Calculated properties

When orthorhombic OsReB4 (space group Pmm2, orthorhombic) is calculated with r2SCAN, the formation enthalpy is -0.31 eV per atom.
When rhombohedral AlCo4Fe5 (space group R-3m, rhombohedral) is calculated with r2SCAN, the formation enthalpy is -0.25 eV per atom.
We ran r²SCAN+rVV10 on MgZr2N3 (space group P-3m1) and found that its formation enthalpy is -1.78 eV per atom.
We ran r2SCAN on cubic Ni7Fe (space group Fm-3m, cubic) and found that its formation enthalpy is -0.05 eV per atom.